Crystal & Space group & measured & Method & Result \\
\hline
V4BS8 & F-43m & - & r2SCAN & crystal density 3.76 g/cm3; E_hull (compound itself excluded from the hull) 48 meV per atom; E_coh per atom 4.74 eV per atom; density of states at the Fermi level 0.19 per eV per atom \\
CuMoO3 & P21/m & - & r2SCAN & crystal density 5.16 g/cm3; E_hull (compound itself excluded from the hull) 42 meV per atom; E_coh per atom 5.23 eV per atom; density of states at the Fermi level 0.14 per eV per atom \\
FeScAlCrTe6 & P2_1/m & - & r2SCAN+rVV10 & crystal density 5.22 g/cm3; E_hull (compound itself excluded from the hull) 36 meV per atom; E_coh per atom 3.76 eV per atom \\
Sc8MnRh7 & Pm-3m & - & r2SCAN & crystal density 6.99 g/cm3; E_hull (compound itself excluded from the hull) 27 meV per atom; E_coh per atom 5.52 eV per atom; density of states at the Fermi level 0.36 per eV per atom \\
Mn2F5 & P-1 & Mn2F5 (phase not stated): density = 3.93 g/cm³ (powder, X-ray density from the cell, X-ray diffraction) & r2SCAN+U & crystal density 3.65 g/cm3; E_hull (compound itself excluded from the hull) -5 meV per atom \\
Ni7IrTa4Te8 & Cm & - & r2SCAN+rVV10 & crystal density 9.76 g/cm3; E_coh per atom 5.16 eV per atom; density of states at the Fermi level 0.491 per eV per atom \\
IrTeF7 & C2 & - & r2SCAN+rVV10 & crystal density 6.26 g/cm3; E_hull (compound itself excluded from the hull) 68 meV per atom; E_coh per atom 3.70 eV per atom \\
Mn2FeCo & P4mm & - & r2SCAN & crystal density 7.55 g/cm3; E_hull (compound itself excluded from the hull) 12 meV per atom; E_coh per atom 4.12 eV per atom; density of states at the Fermi level 0.26 per eV per atom \\
HfVO4 & C2/m & - & r2SCAN+U & crystal density 6.25 g/cm3; E_hull (compound itself excluded from the hull) 45 meV per atom \\
Zn3O2S & P3 & - & r2SCAN+rVV10 & crystal density 5.14 g/cm3; E_coh per atom 3.67 eV per atom \\
Sr3MgGeP4 & Pnma & - & r2SCAN & crystal density 3.54 g/cm3; E_hull (compound itself excluded from the hull) 47 meV per atom; E_coh per atom 3.75 eV per atom; density of states at the Fermi level 0.09 per eV per atom \\
Nb2MoO7 & C2/m & - & r2SCAN+rVV10 & crystal density 4.84 g/cm3; E_hull (compound itself excluded from the hull) 57 meV per atom; E_coh per atom 6.59 eV per atom; density of states at the Fermi level 0.11 per eV per atom \\
W2N3 & P6_3/mmc & - & r2SCAN & crystal density 12.17 g/cm3; E_coh per atom 6.25 eV per atom; density of states at the Fermi level 0.347 per eV per atom \\
Nb3C3Sb & R3m & - & r2SCAN & crystal density 8.04 g/cm3; E_hull (compound itself excluded from the hull) 365 meV per atom; E_coh per atom 6.57 eV per atom; density of states at the Fermi level 0.33 per eV per atom \\
Cs48CrAg15Te16 & I4mm & - & r2SCAN & crystal density 3.88 g/cm3; E_hull (compound itself excluded from the hull) 82 meV per atom; E_coh per atom 2.11 eV per atom \\
Sc4AsTe3 & Cmmm & - & r2SCAN & crystal density 5.44 g/cm3; E_hull (compound itself excluded from the hull) 49 meV per atom; E_coh per atom 4.62 eV per atom; density of states at the Fermi level 0.54 per eV per atom \\
Na3Y2TiSe6 & P-3m1 & - & r2SCAN & crystal density 4.37 g/cm3; E_hull (compound itself excluded from the hull) 26 meV per atom; E_coh per atom 4.38 eV per atom \\
LiFe(SO4)F & P-1 & LiFe(SO4)F (triclinic, P-1): density = 3.23 g/cm³ & r2SCAN+U & crystal density 3.32 g/cm3; E_hull (compound itself excluded from the hull) 18 meV per atom \\
Pd5Si2F2 & P2_1 & - & r2SCAN & crystal density 7.29 g/cm3; E_hull (compound itself excluded from the hull) 345 meV per atom; E_coh per atom 4.51 eV per atom; density of states at the Fermi level 0.30 per eV per atom \\
RbScS2 & R-3m & - & r2SCAN+rVV10 & crystal density 3.36 g/cm3; E_hull (compound itself excluded from the hull) -59 meV per atom; E_coh per atom 4.81 eV per atom \\
Nb3InBi & Pmma & - & r2SCAN+rVV10 & crystal density 9.41 g/cm3; E_hull (compound itself excluded from the hull) 151 meV per atom; E_coh per atom 5.05 eV per atom; density of states at the Fermi level 0.74 per eV per atom \\
MgMnB4 & Pbam & - & r2SCAN & crystal density 3.90 g/cm3; E_hull (compound itself excluded from the hull) -5 meV per atom; E_coh per atom 5.25 eV per atom; density of states at the Fermi level 0.11 per eV per atom \\
MnSi2B2O8 & P-31c & - & r2SCAN+U & crystal density 3.33 g/cm3; E_hull (compound itself excluded from the hull) 28 meV per atom \\
Co3MnSe4 & P-4m2 & - & r2SCAN+rVV10 & crystal density 5.26 g/cm3; E_hull (compound itself excluded from the hull) 35 meV per atom; E_coh per atom 4.08 eV per atom \\